DFT results

Within HSE06, an O vacancy with added H near the interface of SiO2 on Si(001) (model 3) (0.3 Å into the Si from interface 1) (remark: one site in one model; this method missed its lab check) is found to have an isotropic part of the 29Si hyperfine tensor at the atom with the largest spin, charge state 0 of -361.3 MHz.
Within HSE06, a near-interface Si vacancy in SiO₂/Si₀.₇₅Ge₀.₂₅(110) with the Si₀.₇₅Ge₀.₂₅ strained to match Si (6.7 angstroms inside the Si₀.₇₅Ge₀.₂₅ from interface 1, at a site with 2 Ge and 2 Si bonds) (remark: one site in one model; this method missed its lab check) is found to have an isotropic part of the 29Si hyperfine tensor at the atom with the largest spin, charge state -3 of -382.9 MHz.
interstitial Si near the interface of Si4O5N2 on Si(001) (4.4 Å into the amorphous Si4O5N2 from interface 1, bonded to 1 N + 1 O at charge +2, bonded to 1 H + 1 N + 1 O + 1 Si at charge 0) was studied in HSE06 (remark: one site in one model; this method missed its lab check), where its isotropic part of the 29Si hyperfine tensor at the atom with the largest spin, charge state +1 equals -634.9 MHz.